First-principles data

1. Tl3PmTb2S6 (C2/m): r2SCAN+rVV10 effective mass of holes along c* 0.21 m_e, hole mass along the b-axis 0.56 m_e, effective hole mass parallel to a 0.56 m_e
2. Na2ZnGeSe4 (I-4): r2SCAN+rVV10 shifted to the HSE06 gap RI (long-wavelength limit) 2.32, clamped-ion dielectric permittivity ε(∞) 5.37, real refractive index (589 nm) 2.48, static electronic birefringence 0.096, birefringence at 589 nm 0.085, threshold energy for direct absorption of 1 per micrometer 2.76 eV
3. RbFe(SeO3)(SeO4) (R-3m): r2SCAN+U mean Bader effective charge Q_B of Rb 0.91 e, mean Bader effective charge Q_B of Fe 2.02 e, mean Bader effective charge Q_B of Se 2.55 e, mean Bader effective charge Q_B of O -1.15 e
4. Cu13MnGe3S16 (P-43n): r2SCAN meta-GGA net spin moment 0.0 μB per atom
5. NaLi3(NO3)4 (R32): r2SCAN meta-GGA electron band mass 3.60 m_e
6. Na2Cr2HfS6 (C2/m): HSE06 hybrid DFT calculated E_g (direct) 2.63 eV, calculated band gap with SOC 2.53 eV
7. Sc3Zn2Ga4 (C2/m): r2SCAN meta-GGA EFG V_zz (Zn) 4.88 ×10²¹ V/m², η of the EFG at Zn 0.04, Zn NQCC (absolute value) 14.4 MHz, highest nuclear quadrupole resonance frequency of zinc 4.32 MHz
8. La2ZnIn3 (Fmmm): r2SCAN meta-GGA calculated VBM–CBM gap 0.0 eV